{"formula": "wolframite-type scandium orthotantalate", "sg": "P2/c, monoclinic", "case": "O interstitial (O_i)", "xc": "r2SCAN with HSE06 band edges", "no. of unpaired e⁻ (charge +3)": 1, "no. of unpaired e⁻ (charge +2)": 0.00, "no. of unpaired e⁻ (charge +1)": 1, "no. of unpaired e⁻ (charge 0)": 0.00, "no. of unpaired e⁻ (charge -2)": 0.00}
{"formula": "monazite-type BiPO4", "sg": "P21/c", "case": "Fe on Bi's site", "xc": "r2SCAN with HSE06 band edges", "remark": "further charges may be stable", "no. of unpaired e⁻ (charge +1)": 4, "no. of unpaired e⁻ (charge 0)": 5, "no. of unpaired e⁻ (charge -1)": 4, "no. of unpaired e⁻ (charge -2)": 3}